DFT results

| Compound | Case | Theory | Remark | log10(k1/s⁻¹), forward step, T = 200 °C | log10(k1/s⁻¹), forward step, T = 300 °C | log10(k1/s⁻¹), forward step, T = 400 °C | log10 of the reverse rate constant in s⁻¹ at 300 °C, per site at unit coverages |
|---|---|---|---|---|---|---|---|
| the reaction CH3CH2OH* → CH3CH2O* + H* on Ru(0001) precovered with 2.9 PF3 per nm² | 1.02 nm² cell | harmonic transition-state theory on rev-vdW-DF2 | this method missed its lab check on clean surfaces' barriers | 6.9 | 8.0 | 8.8 | 2.2 |